Ca2AsCl [P3m1], +3% biaxial strain in the (0001) plane by DFT-PBEsol → (0001) out-of-plane strain -2.116 %
LuAgSb4O12 [P-1] by DFT-PBEsol → formation energy from the elements -1.5 eV per atom
cubic barium chloride, uniaxial strain ∥ [001]: +1.5%, transverse dimensions constant by DFT (LDA) (remark: doubtful) → CBM effective mass 0.85 m_0
NbRuO4 [No. 65] by PET-OMat-S (machine-learned potential) → bulk modulus B 215 GPa